{"formula": "wurtzite ZnO", "sg": "P63mc", "case": "Cu on Zn's site next to interstitial H", "xc": "DFT-HSE06", "(+/0) donor level above the valence band [eV]": 1.70, "(+/0) donor level below the conduction band [eV]": 0.83}